First-principles data

At the r2SCAN+rVV10 level, IrBaO5 in P-1, #2 shows a mean atomic volume of 13.5 Å3/atom. According to r2SCAN+rVV10, Sr3GeO in R-3 has a ΔEf of -1.34 eV/atom. According to HSE06+D3, Cu2Li2Cs2Te3 in I-4m2, #119 has a calculated lowest direct bandgap of 1.79 eV, a calculated band gap including spin-orbit coupling of 1.51 eV, a ρ of 5.58 g/cm^3 and an energy above the convex hull of competing phases of 62 meV/atom. According to r2SCAN, Be2BPN4 in C2221 has a modulus of rigidity (G) of 198 GPa and a Young's modulus E of 472 GPa.